Formula; System; Method; Remark; Segregation energy from a substitutional site in bulk TiSi2 (negative if bound) [eV]
Co-for-Si substitution at the (113) twin interface in TiSi2 with the C54 structure; substituted atom: Si, distance to boundary plane: 0.4 Å, area per solute: 0.72 nm², axis convention: a < b < c; r2SCAN; "not checked against measurements; the solute relaxes over 1 Å off that site"; -1.82
Sb substituting for Si at the coincidence interface of C54 TiSi2(001) with two sheets of graphene; substituting for Si 2.0 Å from the interface plane, one solute atom per 0.59 nm², matched at 1:4 surface cells, rotated by 0.1°, graphene strained by -2.8% and -3.4%, with a the shortest axis and c the longest; r2SCAN+rVV10; "not checked against measurements; an idealized interface, with no sites tried inside the graphene"; -0.84